DFT results

Task: estimate the RPBE at r2SCAN's lattice result for a Si–H defect pair (Si$_{In}$–H$_{i}$) in CuAu-I ordered In$_{0.5}$Ga$_{0.5}$As (alternating In and Ga (001) layers (actual alloy largely disordered), q = 0, point group Cs).
Answer: bond length r(H–Si) at the defect centre (64-site cell, one-point Brillouin-zone sampling) 1.532 Å